DFT results

formula	space group	system	method	remark	surface energy [J/m2]
GaAl	C2/m	(100) surface, 9.5 Å film	r²SCAN	doubtful: it includes the strain energy of another functional's geometry	0.7